Bismuth substituting for sulfur in galena (lead(II) sulfide) in Fm-3m, cubic (in the growth that favours it most, with chemical potentials relative to the elements of 0 eV for Bi and -1.34 eV for S) was studied in r2SCAN+rVV10 with HSE06 band edges + a hydrogenic model with r2SCAN's band mass (remark: not checked against measurements), where its E_f(q = 0, EF = E_VBM) equals 1.49 eV. A nickel interstitial defect in rhombohedral perovskite LAO (in the growth that favours it most, with chemical potentials relative to the elements of 0 eV for Ni) was studied in r2SCAN with HSE06 band edges (remark: not converged with the cell's size; a lower state may be missing; not checked against measurements), where its E_f(q = +3, EF = E_VBM) equals -1.49 eV. Fe on Y's site in YAG (Y3Al5O12) in Ia-3d (with the pure elements as reservoirs) was studied in HSE06 (remark: a hybrid suits this metal reservoir poorly; not checked against measurements), where its E_f(q = -2, EF = E_VBM) equals 15.93 eV. Within r2SCAN with HSE06 band edges, a platinum interstitial defect in MgZnO₂ in Pmc2₁, orthorhombic (an ordered alloy, in the growth that favours it most, with chemical potentials relative to the elements of 0 eV for Pt) (remark: a lower state may be missing; not checked against measurements) is found to have an E_f(q = +2, EF = E_VBM) of 1.09 eV, an E_f(q = +1, EF = E_VBM) of 2.46 eV, an E_f(q = 0, EF = E_VBM) of 4.43 eV and a defect formation energy E^f for a mid-gap Fermi level of 4.40 eV. Interstitial Pt in HfZrO4 in P21 (an ordered alloy, in the growth that favours it most, with chemical potentials relative to the elements of 0 eV for Pt) was studied in r2SCAN with HSE06 band edges (remark: a lower state may be missing; an unsure finite-size correction; not checked against measurements), where its E_f(q = +4, EF = E_VBM) equals -2.66 eV. A phosphorus interstitial defect in ScAl₇N₈ in Cm, monoclinic (an ordered alloy, in the growth that favours it most, with chemical potentials relative to the elements of -0.12 eV for P) was studied in r2SCAN with HSE06 band edges (remark: a lower state may be missing; not converged with the cell's size; the host itself is unstable; the chemical potentials are unsure; not checked against measurements), where its E_f(q = -1, EF = E_VBM) equals 9.29 eV. Platinum substituting for magnesium in normal spinel magnesium aluminum oxide (with the pure elements as reservoirs) was studied in HSE06 (remark: a hybrid suits this metal reservoir poorly; not checked against measurements), where its E_f(q = -1, EF = E_VBM) equals 12.86 eV and its E_f(q = -2, EF = E_VBM) equals 17.79 eV. Within r2SCAN with HSE06 band edges, iron substituting for indium in InAl₃As₄ in P-43m, cubic (an ordered alloy, in the growth that favours it most, with chemical potentials relative to the elements of 0 eV for Fe and -0.56 eV for In) (remark: not checked against measurements) is found to have an E_f(q = 0, EF = E_VBM) of 0.94 eV, an E_f(q = -1, EF = E_VBM) of 2.05 eV, an E_f(q = -2, EF = E_VBM) of 4.32 eV and a defect formation energy E^f for a mid-gap Fermi level of 0.94 eV.